Simulation summary

Crystal & Case & Functional & Remark & Standard deviation over samples of the lowest formation energy plus long-range migration barrier (charge +1) [eV] \\
\hline
interstitial H in amorphous InGaZnO4 of low density (4.75 g/cm³) & Fermi level at the conduction band minimum, against ½H2 & HSE06 (relaxed in HSE06) & a learned potential made the glass; the activation energy is too high, to judge by measurements & 0.10 \\